Simulation summary

When a slab cut parallel to the (110) plane of Ca₄Al₂N (thickness: approx. 8 Å, indexing: ordered cell) is calculated with r2SCAN meta-GGA, the work function is 2.71 eV.
We ran r2SCAN meta-GGA on the ZrTiSi₄ (010) surface (space group P1̄, #2) (thickness t = 5.0 Å) and found that its work function is 4.15 eV.
When the (110) surface of HfNbIn (space group I4mm) (17.5 Å film) is calculated with r2SCAN meta-GGA, the work function is 4.49 eV.
We ran BEEF-vdW on the (10-10) surface of La4In3 (space group R-3) (8.4 Å film) and found that its work function is 3.27 eV.
We ran HSE06 hybrid DFT on a slab cut parallel to the (100) plane of CoPt₂Ni₄ (thickness t ≈ 8 Å (ordered-cell indices), Fe substitution at the outermost Pt sites) and found that its work function is 3.95 eV.
When a slab cut parallel to the (100) plane of YTi₂Ir₂ (thickness t ≈ 8 Å (ordered-cell indices), Co substitution at the outermost Ir sites) is calculated with HSE06 hybrid DFT, the work function is 3.12 eV.
When the (010) surface of Ge3Se4 (space group C2/m) (9.3 Å film) is calculated with r2SCAN+SOC, the work function is 5.06 eV.
We ran DFT (PBEsol) on the Sc₄Rh₃Cu (110) surface (space group P4/mmm, #123) (thickness t = 9.0 Å) and found that its work function is 3.94 eV.
We ran MS1 on a slab cut parallel to the (100) plane of SrAuP (thickness: approx. 8 Å, indexing: ordered cell) and found that its work function is 3.06 eV.
We ran r2SCAN meta-GGA on a slab cut parallel to the (0001) plane of MgFe₆Ge₄ (thickness t ≈ 13 Å (ordered-cell indices), Sn substitution at the outermost Ge sites) (remark: doubtful) and found that its work function is 4.43 eV.
We ran r2SCAN meta-GGA on the ScSbTe (010) surface (space group Pnma, #62) (thickness t = 8.1 Å) and found that its work function is 4.72 eV.
We ran HSEsol+SOC on a (001) film of Ca4LaSe5 (about 15 Å thick ({100} on the underlying cubic axes), with Zn for the outermost Ca) (remark: doubtful) and found that its work function is 5.23 eV.